Simulation summary

amorphous In-Zn mixed oxide with a molar In-to-Zn ratio of 1:5, metal with a share of the trapped electrons at an O vacancy (charge 0) by HSE06 ΔSCF on r2SCAN geometries (remark: not checked against measurements; a learned potential made the glass; some sites may ionize in a larger cell; some sites include a lasting rearrangement of the glass) → core-level Zn 2p binding-energy shift (relative to its element's mean in the defect-free film, mean over 29 sites where that is Zn) 0.02 eV, core-level Zn 2p binding-energy shift (relative to its element's mean in the defect-free film, lowest of 29 sites where that is Zn) -0.65 eV, core-level Zn 2p binding-energy shift (relative to its element's mean in the defect-free film, highest of 29 sites where that is Zn) 0.73 eV, scatter (1σ) of the core-level Zn 2p binding-energy shift (over 29 sites where that is Zn) 0.34 eV, core-level Zn 2p binding-energy shift (relative to its element's mean in the defect-free film, mean over the 4 sites where it's bonded to 2 O) 0.55 eV, core-level Zn 2p binding-energy shift (relative to its element's mean in the defect-free film, mean over the 25 sites where it's bonded to 3 O) -0.06 eV
amorphous In-Zn mixed oxide with a molar In-to-Zn ratio of 1:3, Zn atom (neighbours O at 1.94, 1.97 and 2.20 Å; H at 1.61 Å; nearest metal Zn at 2.76 Å; 1.61 Å from the defect) at interstitial H (charge -1; as H on metal; nearest metals Zn at 1.6 Å, In at 1.9 Å, Zn at 2.7 Å, Zn at 3.0 Å and Zn at 3.1 Å) by HSE06 ΔSCF on r2SCAN geometries (remark: not checked against measurements; a learned potential made the glass; usually not the lowest form at this charge; without the cell's charged background, about 0.2 eV higher per unit of positive charge) → core-level Zn 2p binding-energy shift (relative to its element's mean in the defect-free film) 0.32 eV